Simulation summary

HISS predicts that STHs (O-O peroxide defect, q = +2) in a-In-Zn-O (In/Zn = 1/3) (EF at the conduction band minimum, pristine-film reference, on atoms within a few Å of an O site with states at the VBM (original first shell: 2 Zn at 1.93 and 2.03 Å, 1 In at 2.09 Å)) (remark: a learned potential made the glass; not checked against measurements, and a related check on crystals missed; one site in one model) has a defect formation energy, q = +2 of 2.35 eV.
rev-vdW-DF2 predicts that CH3CH2CH2 adsorbed on the N-terminated (10-11) surface of ε-TaN (remark: this method missed its lab check) has a formation energy relative to CH4(g) and H2(g) of 0.64 eV.